{"formula": "O vacancy in the vicinity of the a-InGaZnO4/a-SiO2 interface (model no. 2)", "case": "4.4 Å into the amorphous InGaZnO4 from interface 2, at a site bonded to 1 Ga + 1 In + 1 Zn", "xc": "HSE06", "remark": "one site in one model", "total spin moment in charge state +1 [Bohr magnetons]": 1, "closest Ga···Zn approach across the vacancy at charge state +1 [Å]": 3.17, "highest Hirshfeld atomic spin density, on Ga, q = +1 [Bohr magnetons]": 0.28}
{"formula": "oxygen vacancy with incorporated hydrogen near the interface between amorphous Al2O3 and the amorphous InGaZnO4 beneath it", "case": "0.2 Å into the amorphous InGaZnO4 from interface 1", "xc": "HSE06", "remark": "one site in one model; the passivant doesn't stay bonded at the defect; its depth differs with its charge", "total spin moment in charge state +3 [Bohr magnetons]": 0.00, "nearest-neighbor distance of the H atom, to O, charge state +3 [Å]": 0.965, "IAO partial charge on H (charge state +3) [e]": 0.37}